According to r2SCAN+rVV10//rev-vdW-DF2, C6H8 (1,3-cyclohexadiene) adsorbed on Ru(0001) precovered by 2.9 PF3 per nm² (1.02 nm² cell, chd: 1,3-cyclohexadiene) (remark: the same calculation in rev-vdW-DF2 missed its lab check on clean surfaces) has an adsorption energy (negative if bound) of -2.82 eV and a change in adsorption energy from the clean surface (positive if weaker) of 0.07 eV.